Computed values

[DFT (r2SCAN)] BaZrN2 (P4/nmm) (remark: or more): maximum directional electron effective mass = 50 m₀
[r2SCAN+D4] NbNS (Pmmn) (remark: or more): maximum directional electron effective mass = 50 m₀
[DFT (r2SCAN)] LiCa2Ta3O10 (I-4m2) (remark: or more): maximum directional electron effective mass = 50 m₀, hole effective mass in the heaviest direction = 50 m₀
[r2SCAN+rVV10] tetragonal TiSnO3 (P4mm) (remark: or more): maximum directional electron effective mass = 50 m₀